Simulation summary

Ca substituting for Sr (CaSr) in trigonal Al$_{6}$Au$_{3}$Sr$_{2}$ [P31m, No. 157] (on 1 of 6 sublattice sites) was studied in PET-OMat-S (machine-learned potential), where its substitution energy equals -0.07 eV.

Within SOGGA, Bi substituting for Ge in Y4SiGeS2 [I-4m2] (1 in 4) (remark: doubtful: it includes the strain energy of another functional's geometry) is found to have a substitution energy of 0.41 eV.

Within PBEsol, Pb substituting for Hf (PbHf) in OII-HfO$_{2}$ (on 1 of 8 sublattice sites) is found to have a substitution energy of 8.45 eV.

As substituting for Te in BeZn3Te4 [I-42m] (1 in 16) was studied in PBEsol, where its substitution energy equals 1.12 eV.

Within PBEsol, S substituting for P (SP) in rock-salt PuP (on 1 of 16 sublattice sites) is found to have a substitution energy of -1.54 eV.

Pb substituting for In (PbIn) in tetragonal InCd$_{2}$AgS$_{4}$ [I-42m, No. 121] (on 1 of 5 sublattice sites) was studied in HSE06 (remark: doubtful: it includes the strain energy of another functional's geometry), where its substitution energy equals 1.79 eV.

Au substituting for Fe in FeNi5 [Amm2] (1 in 6) was studied in r2SCAN, where its substitution energy equals 1.15 eV.

Ge substituting for P (GeP) in trigonal In$_{4}$N$_{2}$PAs [P3m1, No. 156] (on 1 of 4 sublattice sites) was studied in r2SCAN, where its substitution energy equals 1.49 eV.

Cl substituting for Se (ClSe) (3-fold site) in laitakarite (Bi$_{4}$Se$_{3}$) (on 1 of 12 sublattice sites) was studied in SCAN+rVV10, where its substitution energy equals -0.19 eV.

Within r2SCAN, Cu substituting for Pd (CuPd) (next to 6 Ca and 3 Sn) in trigonal SnPdCa [P31m, No. 157] (on 1 of 9 sublattice sites) is found to have a substitution energy of 1.27 eV.

Within r2SCAN, Sc substituting for Ta (site 2 of 2) in TaIr [Pmma] (1 in 12) is found to have a substitution energy of -0.18 eV.

Within r2SCAN, Se substituting for Te (SeTe) (site 2 of 2) in rhombohedral Pd$_{3}$RhTe$_{6}$ [R3, No. 146] (on 1 of 18 sublattice sites) (remark: doubtful: it relaxed to a cell whose proportions differ from the given one's by over 8%) is found to have a substitution energy of 0.07 eV.